At the RPBE level, Ba2GeSe2TeS [Pm] (remark: doubtful: it includes the strain energy of another functional's geometry) shows an enthalpy of mixing ΔH_mix from the P21/m end members Ba2GeSe2Te2 and Ba2GeSe2S2 of 10.00 meV atom⁻¹.